| compound | symmetry | theory | abs. cross section per particle volume (small sphere in water, 400–700 nm) [μm²/μm³] | abs. cross section per particle volume (small sphere in water, 700–1350 nm) [μm²/μm³] |
|---|---|---|---|---|
| AuRh2Ge4 | No. 166 | r²SCAN | 15 | 5.8 |